crystal, symmetry, case, method, remark, result
cubic Cu, "Fm3̄m, #225", "constant hydrostatic P = 8 GPa, tension ∥ [100], other σij relaxed, σ and ε referenced to the state under P alone", r2SCAN, -, volumetric strain at a tensile strain of 1% 0.2 %; volumetric strain at a tensile strain of 2.5% 0.5 %; volumetric strain at a tensile strain of 5% 1.1 %; volumetric strain at a tensile strain of 7.5% 1.9 %
cubic Ir, "Fm3̄m, #225", "under (111)[1̄1̄2] shear, all other stress components relaxed", r2SCAN, past the first instability in r2SCAN, volumetric strain at a shear strain of 17.5% 2.0 %; volumetric strain at a shear strain of 19.1% 2.4 %; volumetric strain at a shear strain of 21% 2.9 %; volumetric strain at a shear strain of 24.5% 3.8 %
AlN, "P6₃mc, #186", "ordered alloy formed by replacing 1 out of every 8 Al atoms with Y, WZ structure, P3m1 Al₇YN₈ cell, charge state q = 0, tension ∥ [0001], other σij = 0", r2SCAN, -, volumetric strain at a tensile strain of 1% 0.5 %; volumetric strain at a tensile strain of 2.5% 1.4 %; volumetric strain at a tensile strain of 5% 2.8 %; volumetric strain at a tensile strain of 7.5% 4.4 %; volumetric strain at a tensile strain of 10% 6.1 %; volumetric strain at a tensile strain of 12.5% 7.9 %
cubic AlNi, "Pm3̄m, #221", "tensile loading in the [100] direction, uniaxial stress state", r2SCAN, -, volumetric strain at a tensile strain of 1% 0.2 %; volumetric strain at a tensile strain of 2.5% 0.5 %; volumetric strain at a tensile strain of 5% 1.0 %; volumetric strain at a tensile strain of 7.5% 1.5 %; volumetric strain at a tensile strain of 10% 1.9 %; volumetric strain at a tensile strain of 12.5% 2.2 %
GaAs, F-43m, "ordered alloy with P on 1 of 4 As sites, neutral Ga4As3P cell of symmetry P-43m, in tension along [111], other stresses relaxed", r2SCAN, -, volumetric strain at a tensile strain of 15% 11.8 %; volumetric strain at a tensile strain of 17.5% 14.4 %
cubic SiC, "F4̄3m, #216", "tensile loading in the [110] direction, uniaxial stress state", r2SCAN, -, volumetric strain at a tensile strain of 1% 0.7 %; volumetric strain at a tensile strain of 2.5% 1.8 %; volumetric strain at a tensile strain of 5% 3.5 %; volumetric strain at a tensile strain of 7.5% 5.1 %; volumetric strain at a tensile strain of 10% 6.7 %; volumetric strain at a tensile strain of 12.5% 8.2 %
cubic Mo, "Im3̄m, #229", "relaxed [111] tensile loading at a fixed hydrostatic pressure of −2 GPa, stress and strain measured from equilibrium at that pressure", r2SCAN, -, volumetric strain at a tensile strain of 15% 5.4 %; volumetric strain at a tensile strain of 17.5% 6.5 %; volumetric strain at a tensile strain of 20% 7.5 %
Si3N4, P63/m, "β-Si3N4-type structure, in tension along [2-1-10], other stresses relaxed", r2SCAN, -, volumetric strain at a tensile strain of 1% 0.5 %; volumetric strain at a tensile strain of 2.5% 1.2 %; volumetric strain at a tensile strain of 5% 2.3 %; volumetric strain at a tensile strain of 7.5% 3.5 %; volumetric strain at a tensile strain of 10% 4.7 %; volumetric strain at a tensile strain of 12.5% 6.0 %